DFT results

Sc3Co2Pd [P4/mmm] / r2SCAN / volume scaling exponent of the magnetic moment: 1.66 / bulk modulus: 108 GPa
Mn3CAs [Cmcm] / r2SCAN / volume scaling exponent of the magnetic moment: 1.11 / bulk modulus: 92.3 GPa
CsS2Yb [R-3m] / r²SCAN+rVV10 / volume scaling exponent of the magnetic moment: -0.11 / bulk modulus: 45.1 GPa
AgSe8Ti4 [R-3m] / r2SCAN / volume scaling exponent of the magnetic moment: 3.37 / bulk modulus: 33.1 GPa
Ir8Mn [I4/mmm] / r2SCAN / volume scaling exponent of the magnetic moment: 1.85 / bulk modulus: 328 GPa
Fe4HfSc [F-43m] / r2SCAN / volume scaling exponent of the magnetic moment: 1.00 / bulk modulus: 140 GPa
MnSO3 [R-3] / r²SCAN+U / volume scaling exponent of the magnetic moment: 0.07 / bulk modulus: 68.2 GPa
Ba5Mg2Zn [Pbam] / r2SCAN / volume scaling exponent of the magnetic moment: 1.13 / bulk modulus: 13.6 GPa